Calculated properties

Compound	System	Theory	Remark	Result
bare rutile SnO2(110)	ordered monolayer of the phosphonic acid C12H24F3O3P (R-PO(OH)2 → RPO3H* + H*, R = 12,12,12-trifluorododecyl, H* on a surface anion)	optB88-vdW on rev-vdW-DF2 geometries	not checked against measurements; sensitive to the slab's thickness; a small difference, which magnifies errors; at one density or more, a proton has passed between the heads, so the equation gives their average form; at one density or more, protons moved, so the layer isn't quite the equation's product	reaction energy per added molecule (on going from 2.33 to 3.11 per nm², negative if favourable) -3.7 eV
uncoated TiC(100) substrate	ordered monolayer of the amine C8H19N (R-NH2 → RNH2*, R = octyl)	rev-vdW-DF2	not checked against measurements; a small difference, which magnifies errors	reaction energy per added molecule (on going from 3.57 to 4.29 per nm², negative if favourable) -1.2 eV; reaction energy per added molecule (on going from 4.29 to 5.36 per nm², negative if favourable) -1.2 eV
bare Ag(111)	ordered monolayer of the phosphonic acid C12H11O3P (R-PO(OH)2 → RPO3H* + ½ H2, R = biphenyl-4-yl)	r²SCAN+rVV10 on rev-vdW-DF2 geometries	not checked against measurements; a small difference, which magnifies errors	reaction energy per added molecule (on going from 3.47 to 3.97 per nm², negative if favourable) -3.1 eV; reaction energy per added molecule (on going from 3.97 to 4.63 per nm², negative if favourable) -2.2 eV
clean aluminum (111) surface	ordered monolayer of the carboxylic acid C13H10O2 (R-COOH → RCOO* + ½ H2, R = biphenyl-4-yl)	BEEF-vdW on rev-vdW-DF2 geometries	not checked against measurements; a thicker slab binds a little more weakly; a small difference, which magnifies errors	reaction energy per added molecule (on going from 3.63 to 4.15 per nm², negative if favourable) -2.9 eV; reaction energy per added molecule (on going from 4.15 to 4.84 per nm², negative if favourable) -1.3 eV
bare rutile TiO2(110)	ordered monolayer of the carboxylic acid C7H5F9O2 (R-COOH → RCOO* + H*, R = 1H,1H,2H,2H-perfluorohexyl, H* on a surface anion)	rev-vdW-DF2	not checked against measurements; sensitive to the slab's thickness; a small difference, which magnifies errors; at one density or more, protons moved, so the layer isn't quite the equation's product	reaction energy per added molecule (on going from 2.61 to 3.49 per nm², negative if favourable) -1.2 eV
bare RuO2(110)	ordered monolayer of the phosphonic acid C12H27O3P (R-PO(OH)2 → RPO3H* + H*, R = dodecyl, H* on a surface anion)	BEEF-vdW on rev-vdW-DF2 geometries	not checked against measurements; r2SCAN+rVV10's magnetism here may be an artefact; a small difference, which magnifies errors; at one density or more, a proton has passed between the heads, so the equation gives their average form; at one density or more, without spin, though the layer may be magnetic	reaction energy per added molecule (on going from 2.55 to 3.40 per nm², negative if favourable) -1.7 eV
4H-SiC(0001), with one OH on each top Si atom	ordered monolayer of the aminosilane C10H16F9NSi (O-H* + R-SiMe2(NMe2) → O-SiMe2R* + HNMe2, R = 1H,1H,2H,2H-perfluorohexyl)	rev-vdW-DF2	not checked against measurements; on the hexagonally stacked one of this polytype's two terraces; a small difference, which magnifies errors	reaction energy per added molecule (on going from 2.04 to 2.44 per nm², negative if favourable) 0.6 eV; reaction energy per added molecule (on going from 2.44 to 3.05 per nm², negative if favourable) -0.7 eV
bare Rh(111)	ordered monolayer of the thiol C10H5F17S (R-SH → RS* + ½ H2, R = 1H,1H,2H,2H-perfluorodecyl)	optB88-vdW on rev-vdW-DF2 geometries	not checked against measurements; a small difference, which magnifies errors	reaction energy per added molecule (on going from 2.30 to 2.68 per nm², negative if favourable) -3.6 eV; reaction energy per added molecule (on going from 2.68 to 3.22 per nm², negative if favourable) -3.1 eV
clean (-111) surface of monoclinic ZrO2	ordered monolayer of C6H6O (R-OH → RO* + H*, R = phenyl, H* on a surface anion)	optB88-vdW on rev-vdW-DF2 geometries	not checked against measurements; a small difference, which magnifies errors	reaction energy per added molecule (on going from 2.25 to 4.51 per nm², negative if favourable) -1.2 eV
uncoated GaN(10-10) substrate	ordered monolayer of the thiol C11H22S (R-SH → RS* + H*, R = undec-10-enyl, H* on a surface anion)	optB88-vdW on rev-vdW-DF2 geometries	not checked against measurements; a small difference, which magnifies errors	reaction energy per added molecule (on going from 2.43 to 3.04 per nm², negative if favourable) -4.5 eV; reaction energy per added molecule (on going from 3.04 to 4.06 per nm², negative if favourable) -3.8 eV